LDA predicts that Zr2TaIn (space group P4/mmm, #123) has a heat of formation of -0.19 eV per atom.
PBEsol gives In3Ga2B2Bi7 (space group R3m, #160) a heat of formation of 0.41 eV per atom.
N12 gives CdSnPAs (space group I212121, #24) a heat of formation of -0.09 eV per atom.
PBEsol gives InGaAs2O8 (space group C2, #5) a heat of formation of -1.44 eV per atom.
r2SCAN gives BaGeSb (space group P-6m2, #187) a heat of formation of -0.66 eV per atom.
LDA gives Ca4TeO3 (space group Pm-3m) a heat of formation of -2.20 eV per atom.
PBEsol gives Ti2V2CN (space group Imm2, #44) a heat of formation of -0.93 eV per atom.
r2SCAN+D3(BJ) predicts that CaSe2 (space group Cmcm, #63) has a heat of formation of -1.37 eV per atom.
rev-vdW-DF2 gives CaZr2Ir2 (space group I4/mmm, #139) a heat of formation of -0.66 eV per atom.
HSE06 predicts that La4Cu2LiZnSi4 (space group Imm2, #44) has a heat of formation of -0.67 eV per atom.
LDA predicts that Cu2Ta3 (space group P-3m1) (remark: doubtful: it includes the strain energy of another functional's geometry) has a heat of formation of 0.46 eV per atom.
WC gives BaCo2GeP (space group I4mm, #107) (remark: doubtful: it includes the strain energy of another functional's geometry) a heat of formation of -0.67 eV per atom.
r2SCAN+SOC gives Al3GaN2P2 (space group Cmm2, #35) (remark: doubtful: it includes the strain energy of another functional's geometry) a heat of formation of -0.74 eV per atom.
SOGGA predicts that Lu6TeS12 (space group R-3, #148) has a heat of formation of -1.52 eV per atom.
PET-OMat-S (machine-learned potential) gives VZr2S6 (space group P-31m) (remark: doubtful: it includes the strain energy of another functional's geometry) a heat of formation of -1.25 eV per atom.
r2SCAN predicts that SrZrF6 (space group Fm-3m, #225) has a heat of formation of -4.13 eV per atom.
HSE06 gives Ca3SeTe2 (space group Immm, #71) a heat of formation of -1.95 eV per atom.
MS1 gives BaSrPdPtH8 (space group Cm, #8) a heat of formation of -0.53 eV per atom.
PBEsol gives Sc2Pt4Cu2B (space group I4/mmm, #139) a heat of formation of -0.72 eV per atom.
r2SCAN+SOC gives ScHf3Ti2 (space group Amm2, #38) a heat of formation of 0.03 eV per atom.
r2SCAN gives MgCd3SeTe2S (space group Pm, #6) a heat of formation of -0.79 eV per atom.
HSE06 predicts that Co2AgGa2 (space group P-3m1, #164) (remark: doubtful) has a heat of formation of -0.01 eV per atom.
r2SCAN+D3(BJ) predicts that In3GaSe3S (space group R3m) has a heat of formation of -0.67 eV per atom.
PBEsol gives Zr4TiNb3Ge4 (space group I-42m, #121) a heat of formation of -0.77 eV per atom.
HSE06 predicts that BaCaS2O8 (space group R-3, #148) (remark: doubtful: it includes the strain energy of another functional's geometry) has a heat of formation of -2.30 eV per atom.
SevenNet-0 (machine-learned potential) predicts that Mo3Nb3Pt2 (space group R32) has a heat of formation of -0.38 eV per atom.
RPA@r2SCAN gives Ti2TaNbN4 (space group P3m1, #156) a heat of formation of -1.01 eV per atom.
PBEsol predicts that Rb4SnPbAs4 (space group I222) has a heat of formation of -0.32 eV per atom.
r2SCAN predicts that 2H delafossite AgAlO2 has a heat of formation of -2.23 eV per atom.
r2SCAN gives ZnAlSbTe (space group R3m) a heat of formation of -0.40 eV per atom.
r2SCAN gives Mg2Cd2Se3Te (space group Cm, #8) a heat of formation of -0.94 eV per atom.
PBEsol gives Hf4Al2CB (space group P-3m1, #164) a heat of formation of -0.54 eV per atom.